Crystal, System, Method, Remark, Result
PH3 adsorbed on the clean m-ZrO2(-111) surface, "coverage 0.75 per nm², intact", r2SCAN+rVV10, not checked against measurements, ΔE_ads (negative means binding) -0.70 eV
trisilylamine adsorbed on bare anatase TiO2(101), "coverage 0.86 per nm², intact", RPBE-D3//r2SCAN+rVV10, "not checked against measurements; at best metastable, as a reacted form is lower in r2SCAN+rVV10", ΔE_ads (negative means binding) -0.88 eV
Mo(110) with adsorbed N(CH3)3, -, r2SCAN+rVV10//rev-vdW-DF2, the same calculation in rev-vdW-DF2 missed its lab check, "binding energy to the surface (negative if bound) -1.34 eV; formation energy relative to CH4(g), NH3(g) and H2(g) 1.62 eV"
"MgCp2 adsorbed on fluorinated monoclinic HfO2(001), with 7.6 bridging F per nm²", "coverage 0.95 per nm², intact", r2SCAN+rVV10, "not checked against measurements; partly dissociated, with a bond stretched by over 18%; one of several forms of this termination; the surface is metastable, as it has a lower form", ΔE_ads (negative means binding) -1.61 eV
CH3Cl adsorbed on the (10-12) facet of TaSi2 with Si as the terminating layer, -, RPBE//rev-vdW-DF2, the same calculation in rev-vdW-DF2 missed its lab check, "binding energy to the surface (negative if bound) 0.21 eV; formation energy relative to CH4(g), HCl(g) and H2(g) 1.14 eV"
"PhSH adsorbed on Co(0001), with a full layer of H in fcc hollows", "coverage 1.19 per nm², intact", rev-vdW-DF2, not checked against measurements, ΔE_ads (negative means binding) -0.61 eV
Ti(NMe2)4 adsorbed on bare MgO(100), "coverage 0.71 per nm², intact", rev-vdW-DF2//r2SCAN+rVV10, not checked against measurements, ΔE_ads (negative means binding) -0.81 eV
"atomic Cl adsorbed on Ir(111), with a quarter layer of O in fcc hollows (2×2)", coverage 0.98 per nm², RPBE, not checked against measurements, ΔE_ads (negative means binding) -2.44 eV; binding energy relative to ½ Cl2 (negative = more stable than ½ Cl2) -1.15 eV
"TiCl4 adsorbed on fluorinated β-Ga2O3(010), with 2.9 terminal F and 8.7 bridging F per nm²", "coverage 0.73 per nm², intact", ωB97M-V//r2SCAN+rVV10, "not checked against measurements; the surface is metastable, as it has a lower form", ΔE_ads (negative means binding) -1.44 eV
"NMe3 adsorbed on Si(100)-(2×1), with one Cl on each dimer atom", "coverage 0.85 per nm², intact", rev-vdW-DF2//r2SCAN+rVV10, not checked against measurements, ΔE_ads (negative means binding) -0.27 eV
"HCl on hydroxylated wurtzite ZnO (10-10) with 3.0 on-top OH, 3.0 bridging OH and 3.0 co-adsorbed H2O molecules per nm²", "coverage 0.75 per nm², intact", RPA@PBEsol//r2SCAN+rVV10, "not checked against measurements; at best metastable, as a reacted form is lower in r2SCAN+rVV10", ΔE_ads (negative means binding) -0.25 eV
Ru(acac)3 adsorbed on bare Cu(111), "coverage 0.67 per nm², intact", r2SCAN+rVV10, this method missed its lab check, ΔE_ads (negative means binding) -1.22 eV
CH4 adsorption on clean P4_2/mnm SnO2(110), "coverage 0.78 per nm², intact", RPBE-D3//r2SCAN+rVV10, depends on the slab's thickness, ΔE_ads (negative means binding) -0.25 eV
"CH3 on O-precovered Ru(0001) (quarter monolayer, hcp hollows, 2×2 periodicity)", "coverage 0.99 per nm², intact", RPBE, not checked against measurements, ΔE_ads (negative means binding) -1.35 eV
clean α-Al2O3(0001) with an adsorbed H atom, coverage 0.73 per nm², rev-vdW-DF2//r2SCAN+rVV10, not checked against measurements, ΔE_ads (negative means binding) -1.27 eV; binding energy relative to ½ H2 (negative = more stable than ½ H2) 1.16 eV
W(110) with adsorbed WCl6, -, optB88-vdW//rev-vdW-DF2, "the same calculation in rev-vdW-DF2 missed its lab check; some starts fell apart, so it may be short-lived", "binding energy to the surface (negative if bound) -3.18 eV; formation energy with W(s), HCl(g) and H2(g) as reference states -4.86 eV"
MeCHO adsorbed on bare TiN(100), "coverage 0.86 per nm², intact", vdW-DF2, the same calculation in r2SCAN+rVV10 missed its lab check, ΔE_ads (negative means binding) -1.07 eV
MeSO3H adsorbed on amorphous SiO2 with 2.1 OSiMe3 and 2.1 OH per nm², "coverage 0.69 per nm², intact", RPBE-D3//r2SCAN+rVV10, "not checked against measurements; distant slab atoms move, so it may depend on the cell's size; one small patch, and a learned potential made the glass; the surface is metastable, as it has a lower form", ΔE_ads (negative means binding) -0.82 eV
"Hf(NMe2)4 adsorbed on Ge(100)-(2×1), with one H on each dimer atom", "coverage 0.78 per nm², intact", r2SCAN+rVV10, not checked against measurements, ΔE_ads (negative means binding) -0.70 eV
"H2O on a β-Si3N4(0001) substrate with OH and NH areal densities of 6.0 and 6.0 nm⁻², respectively", "coverage 0.67 per nm², intact", CCSD(T)-corrected RPA+rSE//r2SCAN+rVV10, "not checked against measurements; the surface is metastable, as it has a lower form", ΔE_ads (negative means binding) -0.53 eV
BuNH2 adsorbed on bare Cu2O(111), "coverage 0.81 per nm², intact", HSE06-D3//r2SCAN+rVV10, -, ΔE_ads (negative means binding) -2.19 eV
SiI3N(CH3)2 adsorbed on tetragonal MoSi2(110) with mixed Mo/Si termination, -, RPBE//rev-vdW-DF2, the same calculation in rev-vdW-DF2 missed its lab check, "binding energy to the surface (negative if bound) -1.06 eV; ΔE_form against gas-phase CH4, NH3, SiH4, HI and H2 -0.84 eV"
atomic Cl adsorbed on bare Re(0001), coverage 0.95 per nm², r2SCAN+rVV10, this method missed its lab check, ΔE_ads (negative means binding) -4.13 eV; binding energy relative to ½ Cl2 (negative = more stable than ½ Cl2) -2.82 eV
atomic Cl adsorbed on Si-terminated CoSi2(111) precovered with 2.0 Co(Cp) per nm², 1.49 nm² cell, RPBE//rev-vdW-DF2, the same calculation in rev-vdW-DF2 missed its lab check on clean surfaces, binding energy to the surface (negative if bound) -3.08 eV
C2H6 adsorbed on Al/Co-terminated CoAl(110), -, RPBE//rev-vdW-DF2, the same calculation in rev-vdW-DF2 missed its lab check, binding energy to the surface (negative if bound) 0.13 eV; formation energy with CH4(g) and H2(g) as reference states 0.95 eV
XeF2 adsorption complex on an isolated two-dimensional WSe2 single layer, "coverage 0.66 per nm², intact", RPBE-D3//r2SCAN+rVV10, not checked against measurements, ΔE_ads (negative means binding) -0.28 eV
HCHO adsorbed on Ni-terminated δ-Ni2Si(100) (axes b < a < c), -, rev-vdW-DF2, this method missed its lab check, "binding energy to the surface (negative if bound) -1.08 eV; formation energy relative to CH4(g), H2O(g) and H2(g) 1.26 eV"
BMe3 adsorbed on a free monolayer of MoS2, "coverage 0.72 per nm², intact", rev-vdW-DF2//r2SCAN+rVV10, not checked against measurements, ΔE_ads (negative means binding) -0.36 eV
AlH3(N(CH3)3) adsorbed on Al/Ni-terminated NiAl(110) precovered with 1.2 iPr-amd per nm², "1.64 nm² cell, iPr-amd: N,N'-diisopropylacetamidinate", rev-vdW-DF2, this method missed its lab check on clean surfaces, binding energy to the surface (negative if bound) -1.63 eV
CH3CHCH2 adsorbed on Rh(211), -, rev-vdW-DF2, this method missed its lab check, binding energy to the surface (negative if bound) -1.68 eV; formation energy with CH4(g) and H2(g) as reference states 1.15 eV
SiHCl3 adsorbed on the Ni/Si-terminated NiSi(111) surface, -, rev-vdW-DF2, this method missed its lab check, "binding energy to the surface (negative if bound) -0.40 eV; formation energy relative to HCl(g), SiH4(g) and H2(g) -2.82 eV"
"NMe3 adsorbed on bare θ-TaN(0001), ending in Ta", "coverage 1.12 per nm², intact", vdW-DF2, "the same calculation in r2SCAN+rVV10 missed its lab check; the surface is metastable, as it has a lower form", ΔE_ads (negative means binding) -0.84 eV